DFT results

AuCu3-type Sn3Y (No. 221) / PBEsol + Boltzmann transport (remark: the same calculation in r2SCAN missed its lab check; the phonons aren't converged) / phonon-limited electrical resistivity at 295 K: 21.3 μΩ cm / phonon-limited electrical resistivity at 373 K: 27.0 μΩ cm